Calculated properties

amorphous gallium-zinc oxide (1:5 Ga:Zn), metal with a share of the trapped electrons at interstitial H (charge -1; with two electrons trapped on metals) / r2SCAN ΔSCF (remark: not checked against measurements; a learned potential made the glass; most sites may ionize in a larger cell; most sites include a lasting rearrangement of the glass; most sites are probably less stable than at charge +1) / 1σ of the Zn 2p CLS (N = 42 sites with Zn as that atom) 0.32 eV